DFT results

HISS predicts that tetragonal AgPd2W (P4/mmm, no. 123) has a C33 of 224.1 GPa, a C44 of 84.21 GPa and a polycrystalline Poisson's ratio ν (Hill average) of 0.324. PBEsol gives hexagonal SnTi6Sb2 (P-62m, no. 189) a C33 of 145.0 GPa, a C44 of 52.53 GPa, a polycrystalline Poisson's ratio ν (Hill average) of 0.355, a longitudinal wave speed cL in a polycrystal of 5.186 km/s, a transverse wave speed cT in a polycrystalline solid of 2.456 km/s and a Debye temperature (elastic) of 311.2 K. PBEsol predicts that tetragonal Al2TeSe4 (I4/m, no. 87) has a C33 of 89.14 GPa, a C44 of 19.71 GPa, a polycrystalline Poisson's ratio ν (Hill average) of 0.150, a longitudinal wave speed cL in a polycrystal of 3.371 km/s, a transverse wave speed cT in a polycrystalline solid of 2.163 km/s and a Debye temperature (elastic) of 241.6 K. PBEsol predicts that tetragonal Ga2Ni2Ca (I4/mmm, no. 139) has a C33 of 129.2 GPa, a C44 of 39.15 GPa, a polycrystalline Poisson's ratio ν (Hill average) of 0.365, a longitudinal wave speed cL in a polycrystal of 4.717 km/s, a transverse wave speed cT in a polycrystalline solid of 2.177 km/s and a Debye temperature (elastic) of 288.7 K. PBEsol gives hexagonal GaZr3Hf3Sb2 (P-62m, no. 189) a C33 of 169.7 GPa, a C44 of 77.73 GPa, a polycrystalline Poisson's ratio ν (Hill average) of 0.277, a longitudinal wave speed cL in a polycrystal of 4.669 km/s, a transverse wave speed cT in a polycrystalline solid of 2.594 km/s and a Debye temperature (elastic) of 312.1 K. HSE06 gives tetragonal AgPt3La2Si4 (P-4m2, no. 115) a C33 of 225.0 GPa, a C44 of 82.56 GPa and a polycrystalline Poisson's ratio ν (Hill average) of 0.289. PBEsol gives tetragonal AgMgSr2 (P4/mmm, no. 123) a C33 of 31.50 GPa, a C44 of 18.82 GPa, a polycrystalline Poisson's ratio ν (Hill average) of 0.270, a longitudinal wave speed cL in a polycrystal of 3.310 km/s, a transverse wave speed cT in a polycrystalline solid of 1.859 km/s and a Debye temperature (elastic) of 194.7 K. PBEsol gives tetragonal Rh8Nb (I4/mmm, no. 139) a C33 of 429.5 GPa, a C44 of 197.4 GPa, a polycrystalline Poisson's ratio ν (Hill average) of 0.265, a longitudinal wave speed cL in a polycrystal of 6.374 km/s, a transverse wave speed cT in a polycrystalline solid of 3.603 km/s and a Debye temperature (elastic) of 496.6 K. PBEsol gives V2In (I4/mmm) a C33 of 220.4 GPa, a C44 of 111.4 GPa, a polycrystalline Poisson's ratio ν (Hill average) of 0.245, a longitudinal wave speed cL in a polycrystal of 5.897 km/s, a transverse wave speed cT in a polycrystalline solid of 3.429 km/s and a Debye temperature (elastic) of 453.9 K. PBEsol gives BaSr3Si8 (P-3m1) a C33 of 70.93 GPa, a C44 of 49.48 GPa, an energy relative to the composition-weighted average of BaSi2 and SrSi2 in their P-3m1 forms of 2.394 meV/atom, a polycrystalline Poisson's ratio ν (Hill average) of 0.232, a longitudinal wave speed cL in a polycrystal of 5.433 km/s and a transverse wave speed cT in a polycrystalline solid of 3.208 km/s. PBEsol predicts that rhombohedral V2NbC2 (R-3m, no. 166) has a C33 of 434.5 GPa, a C44 of 102.5 GPa, a polycrystalline Poisson's ratio ν (Hill average) of 0.265, a longitudinal wave speed cL in a polycrystal of 8.039 km/s, a transverse wave speed cT in a polycrystalline solid of 4.543 km/s and a Debye temperature (elastic) of 678.4 K. PBEsol predicts that trigonal Hf4Sb2AsP (P-3m1, no. 164) has a C33 of 202.8 GPa, a C44 of 123.1 GPa, a polycrystalline Poisson's ratio ν (Hill average) of 0.271, a longitudinal wave speed cL in a polycrystal of 4.516 km/s, a transverse wave speed cT in a polycrystalline solid of 2.533 km/s and a Debye temperature (elastic) of 306.4 K. PBEsol gives hexagonal NbHfCS (P-6m2, no. 187) a C33 of 356.6 GPa, a C44 of 156.6 GPa, a polycrystalline Poisson's ratio ν (Hill average) of 0.239, a longitudinal wave speed cL in a polycrystal of 6.318 km/s, a transverse wave speed cT in a polycrystalline solid of 3.702 km/s and a Debye temperature (elastic) of 508.5 K. PBEsol predicts that tetragonal NiCaAsN (P4/nmm, no. 129) has a C33 of 232.3 GPa, a C44 of 66.50 GPa, a polycrystalline Poisson's ratio ν (Hill average) of 0.300, a longitudinal wave speed cL in a polycrystal of 5.796 km/s, a transverse wave speed cT in a polycrystalline solid of 3.098 km/s and a Debye temperature (elastic) of 422.3 K. PBEsol gives tetragonal Al5CuRh4 (P4/mmm, no. 123) a C33 of 281.7 GPa, a C44 of 116.3 GPa, a polycrystalline Poisson's ratio ν (Hill average) of 0.275, a longitudinal wave speed cL in a polycrystal of 6.511 km/s, a transverse wave speed cT in a polycrystalline solid of 3.626 km/s and a Debye temperature (elastic) of 510.1 K. PBEsol predicts that BaPdIn (P-62m) has a C33 of 78.96 GPa, a C44 of 31.21 GPa, a polycrystalline Poisson's ratio ν (Hill average) of 0.335, a longitudinal wave speed cL in a polycrystal of 3.183 km/s, a transverse wave speed cT in a polycrystalline solid of 1.585 km/s and a Debye temperature (elastic) of 178.9 K.